Formula & Symmetry & Case & Functional & Remark & Result \\
\hline
orthorhombic IrSi & Pnma, #62 & migration of the Ta interstitial, axes b < a < c & r2SCAN meta-GGA & - & Bader atomic charge of tantalum in the transition-state configuration 1.60 e; local magnetic moment on Ta in the transition state 0 μB; relaxation volume at the saddle point 24.6 Å^3; shortest Ta-Ir interatomic distance at the saddle point 2.43 Å; shortest Ta-Si interatomic distance at the saddle point 2.49 Å \\
bare (10$\bar{1}$0) face of GaN & - & Ta atom (bonded to 5 Cl, and to 2 N of the surface) of intact adsorbed TaCl5, coverage 1.01 per nm² & r2SCAN on r2SCAN+rVV10 geometries & partly dissociated, with a bond stretched by over 18% & net Bader charge of the tantalum atom in the ground state 2.48 e \\
cubic Ni$_3$Si & Pm$\bar{3}$m, #221 & migration of the Ta interstitial & r2SCAN meta-GGA & - & QTAIM charge of Ta in the ground-state configuration 1.40 e; Ta magnetic moment in the lowest-energy configuration 0 μB; ΔV$_{rel}$ (ground state) 27.6 Å^3; minimum Ta-Ni distance in the ground state 2.51 Å; minimum Ta-Si distance in the ground state 2.67 Å \\
bare Ta(110) & - & surface Ta atom (bonded to H and 10 Ta, and to N of the adsorbate; 0.1 Å above the adsorbate-free surface's top heavy atom) beside the adsorbed product of the step N2H4 → NHNH2* + H* (N2H4 dissociates at a bond to H), coverage 0.81 per nm² & r2SCAN on r2SCAN+rVV10 geometries & the product may have lower forms & net Bader charge of the tantalum atom in the ground state 0.43 e; net Bader charge of the core-ionized tantalum atom, core-hole charge included -0.28 e \\